| formula | symmetry | functional | result |
|---|---|---|---|
| LaYIn6 | P-6m2, #187 | DFT-r2SCAN | In–In nearest-neighbor distance 3.13 Å; shortest Y–In bond length 3.29 Å; shortest La–In bond length 3.34 Å |
| C7H7MnN7O | Cc, #9 | r²SCAN+rVV10 | shortest C–H bond length 1.08 Å; N–N nearest-neighbor distance 1.17 Å; shortest C–O bond length 1.23 Å; shortest C–N bond length 1.33 Å; shortest Mn–N bond length 2.13 Å |
| K3MoH8 | I-42m, #121 | DFT-r2SCAN | shortest Mo–H bond length 1.75 Å; shortest K–H bond length 2.63 Å |
| K2Co(SeO3)2 | C2/m | r²SCAN+U | shortest Se–O bond length 1.70 Å; shortest Co–O bond length 2.13 Å; shortest K–O bond length 2.75 Å |
| Mg2Ag3Zn | Cmmm, #65 | DFT-r2SCAN | shortest Ag–Zn bond length 2.68 Å; shortest Mg–Ag bond length 2.83 Å |
| Ce2MnO2Te2 | C2/m, #12 | DFT-r2SCAN | shortest Mn–O bond length 2.07 Å; shortest Ce–O bond length 2.35 Å; shortest Mn–Te bond length 2.98 Å |
| Sc2Cu2P3 | C2/m, #12 | DFT-r2SCAN | P–P nearest-neighbor distance 2.23 Å; shortest Cu–P bond length 2.28 Å; shortest Sc–P bond length 2.61 Å |
| Mn2Sn | P6_3/mmc, #194 | DFT-r2SCAN | shortest Mn–Sn bond length 2.70 Å; Mn–Mn nearest-neighbor distance 2.81 Å |
| Y6Zn5In | Immm, #71 | DFT-r2SCAN | shortest Y–Zn bond length 3.07 Å; shortest Y–In bond length 3.17 Å |
| C16H12CoN6S2 | C2/c | r²SCAN+rVV10 | shortest N–H bond length 1.02 Å; shortest C–H bond length 1.08 Å; shortest C–N bond length 1.16 Å; C–C nearest-neighbor distance 1.38 Å; shortest C–S bond length 1.62 Å; shortest Co–N bond length 2.02 Å |
| Y2SnS4 | C2/m | r²SCAN+rVV10 | shortest Y–S bond length 2.67 Å; shortest Sn–S bond length 2.86 Å |
| ScMg3Rh4 | R-3m | DFT-r2SCAN | shortest Mg–Rh bond length 2.66 Å; shortest Sc–Rh bond length 2.69 Å |